We ran DFT-r2SCAN on ZnSiAsSb (space group Cc) and found that its average Si-site bond length (4 nearest neighbors) is 2.483 Å.
We ran r²SCAN+rVV10 on SiC2O4 (space group C2/c) and found that its average Si-site bond length (4 nearest neighbors) is 1.966 Å.